Compound, Space group, Theory, Energy of formation [eV per atom]
Y4SeS3Te2, C2, PET-OMAD-S (machine-learned potential), -1.9
barium silver gallium germanide BaAgGaGe2, "I-4m2, No. 119", DFT-LDA, -0.4
CrGe2F6, "P-1, No. 2", BEEF-vdW, -2.3
thallium gold oxide TlAu3O6, "C2/m, No. 12", rVV10, -0.4